Calculated properties

According to dielectric-dependent PBE0, amorphous Zr0.9Be0.1O1.9 on top of 4H-SiC (remark: a learned potential made the glass) has a theoretical forbidden gap width of the dielectric of 5.61 eV.
According to r²SCAN+rVV10 with HSE06 band edges, pyroxene-type BiGaO3(001) grown on cubic MgS(100) has a valence band offset ΔEv (positive if lower in MgS) of -1.00 eV and a conduction band offset ΔEc (positive if lower in MgS) of -1.90 eV.
At the r²SCAN+rVV10 level, chalcopyrite AgGaTe2(101) covered by MAX-phase Ti2AlN(0001) (remark: this method failed a lab check: work of separation) shows a W_sep of 2.98 J m-2.
According to r²SCAN+rVV10, P4/mcc NbTe4(111) on P6/mmm TaB2(0001), fit 2 has a W_sep of 2.67 J m-2, a closest atomic contact across the interface of 2.74 Å and a CPD of -0.465 eV.
At the r²SCAN+rVV10 level, layered antiperovskite Na4OI2(001) covered by fcc Pt(111) (remark: this method failed a lab check: work of separation) shows a W_sep of 0.722 J m-2.
At the r²SCAN+rVV10 with HSE06 band edges level, P63/mmc Ti2AlN(0001) on R-3m CuGaO2(01-12) (remark: this method failed a lab check: a barrier's change between two metals on one substrate) shows an n-type Schottky barrier of 0.568 eV and a p-type Schottky barrier of 1.87 eV.
At the r²SCAN+rVV10 level, rhombohedral Zr3O(10-11) covered by tetragonal V3B2(201) shows a W_sep of 3.52 J m-2, a closest atomic contact across the interface of 2.25 Å and a CPD of 1.42 eV.
According to r²SCAN+rVV10, tetragonal TlSe(211) covered by WC-type MoP(10-11) has a closest atomic contact across the interface of 2.48 Å and a dipole-induced potential shift at the interface of -0.404 eV.
At the r²SCAN+rVV10 with HSE06 band edges level, Cu(111) deposited on YF3(001) shows an n-type Schottky barrier of 4.18 eV.
At the r²SCAN+rVV10 level, Fd-3m NdMg2(111) on Fd-3m LaMg2(111) shows a W_sep of 2.04 J m-2, a closest atomic contact across the interface of 3.06 Å and a CPD of -0.546 eV.
According to r²SCAN+rVV10, bilayer V2Te3 (remark: this method failed a lab check: work of separation) has a work of separation W_sep of 0.312 J m-2.
According to r²SCAN+rVV10, cubic TiN(100) covered by orthorhombic BaPd(010) has a W_sep of 0.723 J m-2, a closest atomic contact across the interface of 2.94 Å and a CPD of -0.607 eV.